Computed values

r2SCAN+rVV10 run on Bi8GaBa4 (No. 25) finished: ω_p = 3.41 eV, RMS Fermi velocity = 6.34 ×10⁵ m/s, interconnect figure of merit ρλ = 30.6 ×10⁻¹⁶ Ω m², smallest intraband plasma frequency = 1.42 eV, Drude plasma energy (maximum over directions) = 4.28 eV, ρ × λ (best axis) = 21.8 ×10⁻¹⁶ Ω m²